First-principles data

Calculations on orthorhombic GeO4Zr in Cmmm with GW (G0W0 from PBE) yield a computed energy gap of 2.99 eV.
Calculations on L12 Pd3Sc with GGA-PBEsol yield a B0 of 169 GPa.